DFT results

Experimentally, NaBiO3 (R-3) has a density of 6.5 g/cm³ (given as relative density). When ilmenite NaBiO3 (space group R-3) is calculated with r²SCAN+rVV10, the density is 6.61 g/cm³, the energy above competing phases is -11 meV/atom and the cohesive energy is 3.77 eV/atom.
When ScIn3N4 (space group Cm) is calculated with DFT (r2SCAN), the density is 6.04 g/cm³ and the energy above competing phases is 78 meV/atom.
When In4Pd15Tm (space group P4/mmm) is calculated with DFT (r2SCAN), the density is 11.46 g/cm³, the energy above competing phases is 25 meV/atom and the states at Fermi level is 0.70 per eV per atom.
When FeGeTa (space group Pnma) is calculated with r²SCAN+rVV10, the density is 11.90 g/cm³, the energy above competing phases is -21 meV/atom, the cohesive energy is 6.07 eV/atom and the states at Fermi level is 0.45 per eV per atom.
Measurements on Ga2Se4Zn (defect chalcopyrite, I-4) find a density of 5.21 g/cm³ (structure type marked uncertain). We ran DFT (r2SCAN) on Ga2Se4Zn (space group P-42m) and found that its density is 5.14 g/cm³, its energy above competing phases is 9 meV/atom and its cohesive energy is 3.23 eV/atom.
When orthorhombic Fe2Mo3O12 is calculated with r²SCAN+U, the density is 3.49 g/cm³ and the energy above competing phases is -12 meV/atom.
We ran vdW-DF3-opt2 on Bi2OSe2 (space group P4/nmm) and found that its density is 8.13 g/cm³ and its energy above competing phases is 36 meV/atom.
Experiment gives LiInW2O8 (C2/c) a density of 7.31 g/cm³ (single crystal). We ran DFT (r2SCAN) on LiInW2O8 (space group C2/c) and found that its density is 7.41 g/cm³, its energy above competing phases is -37 meV/atom and its cohesive energy is 5.82 eV/atom.
When 4H-BaO3Rh (space group P6_3/mmc) is calculated with DFT (r2SCAN), the density is 6.94 g/cm³, the energy above competing phases is 15 meV/atom, the cohesive energy is 5.05 eV/atom and the states at Fermi level is 0.49 per eV per atom.
We ran DFT (r2SCAN) on O6TaTi2 (space group P-31m) and found that its density is 6.45 g/cm³, its energy above competing phases is 27 meV/atom and its cohesive energy is 7.01 eV/atom.
We ran DFT (r2SCAN) on Cr4GaNi15 (space group P4/mmm) and found that its density is 8.75 g/cm³, its energy above competing phases is 17 meV/atom, its cohesive energy is 4.37 eV/atom and its states at Fermi level is 1.01 per eV per atom.
In experiments on CGaTa2 (P63/mmc), the density is 13.05 g/cm³ (theoretical density from lattice parameters). We ran DFT (r2SCAN) on CGaTa2 MAX phase (space group P6_3/mmc) (no spin) and found that its density is 13.00 g/cm³, its cohesive energy is 7.17 eV/atom and its states at Fermi level is 0.375 per eV per atom.